Simulation summary

[DFT (r2SCAN)] CdHgS2 [R3m], arsenic atom occupying a sulfur lattice site (As_S) (next to 1 Cd and 3 Hg), 1 in 14: energy of substitution = 1.70 eV
[PW91] ZrTiSi2Ge2 [P2], scandium atom occupying a zirconium lattice site (Sc_Zr) (next to 6 Ge and 4 Si), 1 in 4 (remark: doubtful: it includes the strain energy of another functional's geometry): energy of substitution = 0.32 eV
[DFT (PBE)] monoclinic cesium hydrogen sulfate, phosphorus atom occupying an oxygen lattice site (P_O) (site 3 of 4), 1 in 16: energy of substitution = 4.92 eV
[DFT (PBE)] BaLaCuBO5 [P4bm], silver atom occupying a copper lattice site (Ag_Cu), 1 in 4 (remark: doubtful: it includes the strain energy of another functional's geometry): energy of substitution = 1.19 eV
[PW91] thenardite (sodium sulfate) [Fddd], nitrogen atom occupying an oxygen lattice site (N_O), 1 in 16 (remark: doubtful: it includes the strain energy of another functional's geometry): energy of substitution = 5.02 eV
[MACE-MPA-0 (machine-learned potential)] Zn2Sn3O8 [P63mc], Bi substituting for Zn (6-fold site), 1 in 4: energy of substitution = 0.69 eV
[DFT (r2SCAN)] cuprite cuprous oxide, manganese atom occupying a copper lattice site (Mn_Cu), 1 in 32: energy of substitution = -0.48 eV
[r2SCAN+SOC] HfZr3C4 [Pm-3m], titanium atom occupying a zirconium lattice site (Ti_Zr), 1 in 12 (remark: doubtful: it includes the strain energy of another functional's geometry): energy of substitution = 0.52 eV